Calculated properties

Task: estimate the r2SCAN+rVV10 result for a shorted capacitor of polar (Pca21) HfO2 (001) between NiO2-ended LaNiO3(001) electrodes (8 cation planes thick, cubic perovskite LaNiO3 strained to fit the film, abrupt single-domain model, polarization counted from cubic fluorite, at the interface that the polarization points away from) (remark: not checked against measurements; the electrode is strained by up to 6.6%; an electrode reconstructed).
Answer: number of contacts per unit area between film Hf and electrode Ni atoms 15.3 per nm², shortest Hf(film)–Ni(electrode) distance 3.12 Å and mean interfacial bond length between film Hf and electrode Ni 3.35 Å

Q: What does r2SCAN+rVV10 give for the Ni/o-Hf0.5Zr0.5O2/Ni stack in short circuit ((001)-oriented Pca2_1 film, (110)-oriented metal) (8 cation planes thick, ordered alloy, fcc Ni strained to fit the film, abrupt single-domain model, polarization counted from cubic fluorite, at the interface that the polarization points away from) (remark: not checked against measurements)?
A: The number of contacts per unit area between film Hf and electrode Ni atoms is 5.7 per nm², the shortest Hf(film)–Ni(electrode) distance is 2.78 Å and the mean interfacial bond length between film Hf and electrode Ni is 3.07 Å.